Calculated properties

At the PBEsol level, FePd₄Co₂Pt₂ (C2/m) shows a mean nearest-neighbour (NN) distance of platinum for a coordination number of 12 of 2.705 Å and a mean nearest-neighbour (NN) distance of cobalt for a coordination number of 12 of 2.671 Å.
At the PBEsol level, Co₂Fe₂PdPtNi₂ (P2/m) shows a mean nearest-neighbour (NN) distance of platinum for a coordination number of 12 of 2.566 Å.
At the r²SCAN level, PdPt₅AlIn (Immm) shows a mean nearest-neighbour (NN) distance of platinum for a coordination number of 12 of 2.794 Å.
According to PBEsol, Co₂NiPt₃Cu₈ (C2) has a mean nearest-neighbour (NN) distance of platinum for a coordination number of 12 of 2.596 Å and a mean nearest-neighbour (NN) distance of nickel for a coordination number of 12 of 2.562 Å.
At the r²SCAN level, FePt₅ (C2/m) shows a mean nearest-neighbour (NN) distance of platinum for a coordination number of 12 of 2.772 Å.
According to r²SCAN, CrRu₂Pt₃ (Amm2) has a mean nearest-neighbour (NN) distance of platinum for a coordination number of 12 of 2.716 Å.
According to r²SCAN, FePdPt₃ (Cm) has a mean nearest-neighbour (NN) distance of platinum for a coordination number of 12 of 2.755 Å and a mean nearest-neighbour (NN) distance of palladium for a coordination number of 12 of 2.756 Å.
At the r²SCAN level, RuNi₃Pt₂ (Amm2) shows a mean nearest-neighbour (NN) distance of platinum for a coordination number of 12 of 2.643 Å.
According to r²SCAN, Fe6Co6NiPt (Amm2) has a mean nearest-neighbour (NN) distance of platinum for a coordination number of 12 of 2.583 Å.
At the PBEsol level, Co₂Ni₃Pt₅Cu₆ (P1) shows a mean nearest-neighbour (NN) distance of platinum for a coordination number of 12 of 2.620 Å.
At the PBEsol level, Ir4Co6NiPtAl4 (Fmmm) shows a mean nearest-neighbour (NN) distance of platinum for a coordination number of 12 of 2.636 Å.
At the PBEsol level, Fe6Co2PdPtNi2 (Cm) shows a mean nearest-neighbour (NN) distance of platinum for a coordination number of 12 of 2.570 Å and a mean nearest-neighbour (NN) distance of palladium for a coordination number of 12 of 2.569 Å.
According to r²SCAN, Co₂Pt₃Cu₇ (Cmmm) has a mean nearest-neighbour (NN) distance of platinum for a coordination number of 12 of 2.628 Å.
According to r²SCAN, Fe₃Co₂PtNi₆ (Pm) has a mean nearest-neighbour (NN) distance of platinum for a coordination number of 12 of 2.569 Å and a mean nearest-neighbour (NN) distance of cobalt for a coordination number of 12 of 2.507 Å.
According to r²SCAN, La₂Pd₅Pt₇Sb₂ (Fmm2) has a mean nearest-neighbour (NN) distance of platinum for a coordination number of 12 of 2.920 Å.